surface reaction CH2CHCHC_ads → CHCHCHC_ads + H_ads on NiAl(110), Al/Ni termination; RPBE//rev-vdW-DF2 (remark: not checked against measurements); ΔE_rxn (species adsorbed separately) 0.37 eV
atomic H adsorbed on bare C54-TiSi2(001), surface coverage 0.64 /nm²; r²SCAN+rVV10 (remark: not checked against measurements; the thin slab distorts; the surface is metastable, as it has a lower form); adsorption energy E_ads (negative = exothermic) -2.59 eV; adsorption energy relative to ½ H2 -0.25 eV